| crystal | space group | functional | bulk modulus K [GPa] |
|---|---|---|---|
| K2NaRhH6 | P-3m1 | HSE06 | 14 |